(110) face of silicon with every top atom singly terminated by hydrogen and a subsequent HCl loading of 0.8 nm⁻², recoil ejection of Cl from the surface, 5.128 eV Cl recoil perpendicular to and away from the surface, site 0.85 Å below the outermost atom, 1 Cl–Si surface bond, cell area 1.25 nm², 0 K, one run / r2SCAN molecular dynamics / local magnetic moment in the atomic spheres of the Cl at 10.04 fs 0.00 μ_B / local magnetic moment in the atomic spheres of the Cl at 21.86 fs 0.00 μ_B / local magnetic moment in the atomic spheres of the Cl at 35.03 fs 0.00 μ_B / local magnetic moment in the atomic spheres of the Cl at 50.43 fs 0.00 μ_B / local magnetic moment in the atomic spheres of the Cl at 72.43 fs 0.39 μ_B / local magnetic moment in the atomic spheres of the Cl at 96.63 fs 0.45 μ_B